Computed values

r²SCAN run on PbCdF6 [R-3, #148] finished: frequency of the lowest Γ-point optical mode (negative values denote imaginary frequencies) = -44.54 1/cm, ⟨ε∞⟩ = 3.165, orientationally averaged refractive index in the long-wavelength limit = 1.779
PBEsol run on SrS2 [C2/c, #15] finished: frequency of the lowest Γ-point optical mode (negative values denote imaginary frequencies) = 92.73 1/cm
r²SCAN run on MgKRbGeO4 [I-4, #82] finished: cell volume per atom = 16.2 Å³ per atom
PBEsol run on AlYSbAsO8 [I-4m2, #119], with the lattice vectors of YScSbAsO8 (remark: without LO-TO splitting) finished: highest Γ-point phonon frequency = 864 1/cm
r²SCAN run on CuLaN [P4/nmm, #129] finished: E_f = -0.81 eV per atom
r²SCAN+D3(BJ) run on GaIn3Se2S2 [R3m, #160], ε = +3% along [11-20], all other strain components zero finished: frequency of the lowest Γ-point optical mode (negative values denote imaginary frequencies) = 17.88 1/cm
r²SCANh+SOC run on GaAl4BAs6 [Cm] finished: cell volume per atom = 21.1 Å³ per atom
PBEsol run on NaCl2F [P4/mmm, #123] (remark: without LO-TO splitting) finished: highest Γ-point phonon frequency = 475 1/cm
MS0 run on BeZnTe2 [Pmn21] finished: E_f = -0.45 eV per atom
OFR2 run on NiZr3 [P4/mmm, #123] finished: cell volume per atom = 19.2 Å³ per atom
HSEsol run on RhMoHfTa [P4mm, #99], with the lattice vectors of TaNbMoRh finished: density of states N(E) averaged over approximately EF ± 0.2 eV = 0.326 states/eV per atom
HSE06 run on TiCo2Ni [P4/mmm] (remark: doubtful) finished: calculated band gap = 0.00 eV
PBEsol run on HfSr2Se4 [I4/mmm, #139] finished: E_f = -1.61 eV per atom
PBEsol+DMFT run on CoPSe [Pmn2_1, #31] finished: largest long-lived d-shell local moment in the paramagnetic state = 0.025 μB, largest unscreened (instantaneous) d-shell local moment = 1.317 μB, mass enhancement factor = 1.159
PET-OMAD-S (machine-learned potential) run on InNiSb [F-43m] finished: vL (polycrystal) = 3.935 km/s, polycrystalline transverse sound velocity = 1.862 km/s, Debye temperature from elastic constants = 230.4 K
r²SCAN run on MgSnF6 [Fm-3m] finished: E_f = -3.17 eV per atom
OFR2 run on AuCsTeSe2 [C2/c, #15] finished: hole effective mass mh* harmonically averaged over directions = 0.521 mₑ
AM05 run on Al2CuPtRu2 [C2, #5] finished: E_f = -0.35 eV per atom
rVV10 run on Zr3Te2S2Se2 [Cm, #8] finished: E_f = -1.27 eV per atom
PBEsol run on ScBaS2F [P4/mmm, #123] finished: frequency of the lowest Γ-point optical mode (negative values denote imaginary frequencies) = 65.15 1/cm, ⟨ε∞⟩ = 6.200, average lattice thermal conductivity at room temperature = 4.096 W/m·K, κL perpendicular to c at room temperature = 3.793 W/m·K, lattice thermal conductivity κL along c at room temperature = 4.701 W/m·K, average lattice thermal conductivity of the isotopically pure crystal at room temperature = 4.105 W/m·K
WC run on LaInS2 [R-3m] (remark: without LO-TO splitting) finished: highest Γ-point phonon frequency = 235 1/cm
r²SCAN run on Ga5Al3N6As2 [P3m1] finished: cell volume per atom = 13.5 Å³ per atom
DD-RSH-CAM run on HgCu2BrCl2I [P1, #1], (001) plane strained biaxially by +1.6%, remaining dimensions unchanged finished: calculated band gap = 2.85 eV
BEEF-vdW run on Ta2CaBa3O9 [P-3m1, #164], shear strain of +1.5% between the [1-100] and [11-20] directions finished: strain energy = 0.808 meV/atom, σ_shear = 1.128 GPa